r2SCAN gives hexagonal La₂GaAl₂Ge (P6̄m2, no. 187) (+1% biaxial strain in the (0001) plane, other dimensions held) a ⟨dNN⟩ of 2.802 Å, a shortest Ga–X distance (X in the first shell) of 2.519 Å and a largest Ga–ligand distance in the first coordination shell of 2.519 Å.

r2SCAN gives cubic Ba₆HfO₈ (Fm3̄m, no. 225) (at 2 GPa) a static dielectric constant κ of 21.

MACE-MPA-0 (machine-learned potential) predicts that orthorhombic Rh₄AgLi (Pmmm, no. 47) has a frequency of the lowest Γ-point optical mode (negative values denote imaginary frequencies) of 63.45 cm^-1.

SCAN predicts that orthorhombic V₅Zn (Cmmm, no. 65) has a D(E) averaged from about 0.4 eV below to about 0.4 eV above EF of 1.058 states/eV per atom.

r2SCAN predicts that orthorhombic AlO (Immm, no. 71) has a static dielectric constant κ of 9.

RPA@r²SCAN gives tetragonal Cd₂SiO₄ (I4/mmm, no. 139) a ΔHf of -1.8 eV/atom.

r2SCAN gives monoclinic AcLu₃O₄Se₂ (Cm, no. 8) a V/N of 18 A^3/atom.

HSE06 predicts that monoclinic Cd₆Te₅Se (Cm, no. 8) (+0.75% biaxial strain in the (010) plane) has a calculated bandgap of 1.3 eV.

HISS predicts that NbNiCu2 (P4mm) has a D(E) averaged from about 0.2 eV below to about 0.2 eV above EF of 0.421 states/eV per atom and a mean Fermi speed of 4.938 10⁵ m/s.

r²SCAN+D3(BJ) predicts that TiAu3 (R-3m) has a magnetization M of 0.5 μB/atom.

HSE06 gives SnGeS4 (I-4) (+4.5% biaxial strain in the (100) plane) a c lattice constant of 9.815 Å, a ρ of 3.054 g/cm3, a ⟨dNN⟩ of 2.261 Å, a shortest S–X distance (X in the first shell) of 2.224 Å and a largest S–ligand distance in the first coordination shell of 2.430 Å.

RS-DDH gives rhombohedral MgSc₂SiO₆ (R3̄, no. 148) a calculated lowest direct band-gap energy E_dir of 7.415 eV.

PET-OMAD-S+D3(BJ) (machine-learned potential) gives trigonal SrMg₂N₂ (P3̄m1, no. 164) a V/N of 14 A^3/atom.

PBEsol gives hexagonal TaRhFe (P6₃/mmc, no. 194) a second-order elastic constant C33 of 516.9 GPa, a second-order elastic constant C44 of 66.79 GPa, a VRH Poisson's ratio of 0.323, a polycrystalline longitudinal sound velocity of 5.484 km s⁻¹, a vt (polycrystal) of 2.803 km s⁻¹ and an elastic-constant Debye temperature TD of 392.5 K.

r2SCAN gives orthorhombic WPt₂Cu (Pmmm, no. 47) a D(E) averaged from about 0.2 eV below to about 0.2 eV above EF of 0.633 states/eV per atom and a mean Fermi speed of 4.915 10⁵ m/s.

r²SCANh predicts that Al2BAs3 (I-4m2) has a calculated bandgap of 1.6 eV.

AM05 gives antifluorite Li₂O a calculated lowest direct band-gap energy E_dir of 5.319 eV.

r2SCAN gives rhombohedral ordered In₀.₈Ga₀.₂As₀.₂Sb₀.₈ (R3m, no. 160) (at 6 GPa) (remark: without LO-TO splitting) an ω_max(Γ) of 237 cm^-1.

r2SCAN gives tetragonal ZnSnP₂ (P4̄m2, no. 115) a frequency of the lowest Γ-point optical mode (negative values denote imaginary frequencies) of 84.92 cm^-1.

r2SCAN predicts that orthorhombic Ru₂PtNi (Cmmm, no. 65) has a ΔHf of 0.2 eV/atom.

LDA predicts that rhombohedral CrTiCN (R3m, no. 160) (at 7.5 GPa) has a D(E) averaged from about 0.2 eV below to about 0.2 eV above EF of 0.690 states/eV per atom, a mean Fermi speed of 2.163 10⁵ m/s and a largest local spin magnetic moment μ_spin of 0.000 μB.

PBEsol predicts that CsCuS (Cmcm) (-1.2% uniaxial strain along [010]) has a frequency of the lowest Γ-point optical mode (negative values denote imaginary frequencies) of 31.04 cm^-1, an average high-frequency dielectric constant of 4.401 and a mean long-wavelength refractive index of 2.098.

r²SCAN+SOC gives tetragonal ordered CaZr₀.₅Ti₀.₅N₂ (P4mm, no. 99) a V/N of 15 A^3/atom.

PBEsol predicts that monoclinic Ba₂SrMg₂Sb₄ (C2/m, no. 12) (on the lattice of Ba2SrMg2As4) has a frequency of the lowest Γ-point optical mode (negative values denote imaginary frequencies) of 67.81 cm^-1.

PBEsol predicts that rhombohedral ordered AlAs₀.₂Sb₀.₈ (R3m, no. 160) has an average electron effective mass of 0.11 mₑ.

When YN (Fm-3m) is measured, the density is 5.89 g/cm³ (X-ray density). r2SCAN gives hexagonal YN (P6₃/mmc, no. 194) a lattice constant a of 4.018 Å, a c lattice constant of 4.905 Å, a ρ of 4.983 g/cm3 and a ⟨dNN⟩ of 2.320 Å.

r²SCAN+SOC gives tetragonal Sc₃OsRuAu (I4/mmm, no. 139) a ΔHf of -0.7 eV/atom.

PBEsol gives rhombohedral ZnAlAsS (R3m, no. 160) (+3% biaxial strain in the (10-10) plane) a ΔE vs. the undeformed cell of 15.81 meV per atom and a mean biaxial stress (tension positive) of 3.895 GPa.

PBEsol predicts that monoclinic Sc₄BiTe₄ (C2/m, no. 12) has a D(E) averaged from about 0.2 eV below to about 0.2 eV above EF of 0.342 states/eV per atom.

PBEsol predicts that cubic Sr₂WAlO₆ (Fm3̄m, no. 225) has a V/N of 11 A^3/atom.

r2SCAN predicts that MgHg4S4Se (R3m) (+1.6% biaxial strain in the (0001) plane) has a lattice constant a of 4.271 Å, a c lattice constant of 50.32 Å, a ρ of 6.480 g/cm3, a ⟨dNN⟩ of 2.558 Å, a shortest Mg–X distance (X in the first shell) of 2.455 Å and a largest Mg–ligand distance in the first coordination shell of 2.578 Å.

PBEsol gives trigonal W₄Mo₂C₃Si₃ (P3m1, no. 156) a bulk resistivity at room temperature of 61 micro-ohm cm.